First-principles data

(10-11)-oriented hexagonal AlYB₄ surface in P6/mmm
functional: r²SCAN
surface energy per unit area: 1.91 J m⁻²